luzonite-type Ga0.75Al0.25As, Ru_Al defect, chemically ordered alloy; DD-RSH-CAM; nearest-neighbour distance d_NN of Ru (neighbour: As), charge +1: 2.36 Å; displacement of Ru from the lattice site in charge state +1: 0.01 Å; nearest-neighbour distance d_NN of Ru (neighbour: As), charge 0: 2.38 Å; displacement of Ru from the lattice site in charge state 0: 0.12 Å; nearest-neighbour distance d_NN of Ru (neighbour: As), charge -1: 2.41 Å; displacement of Ru from the lattice site in charge state -1: 0.01 Å